MACE-MPA-0 (machine-learned potential) run on (11-20)-oriented NiAgAl2 surface (space group R-3m, no. 166), 4.2 Å film finished: E_surf = 1.14 J/m^2
r2SCAN meta-GGA run on (001)-oriented CuAl4 surface (space group Immm, no. 71), 7.0 Å film finished: electron work function = 4.13 eV
r2SCAN meta-GGA run on ZrTiSi4 (space group F222, no. 22) finished: density of states within about 0.2 eV of the Fermi energy = 0.331 states/eV per atom
r2SCAN meta-GGA run on (11-20)-oriented NiCo2Si6 surface (space group P-3m1, no. 164), 7.5 Å film finished: avg. NN distance rNN = 2.292 Å, geometric slab thickness excluding atomic radii = 5.791 Å, shortest interatomic distance = 2.257 Å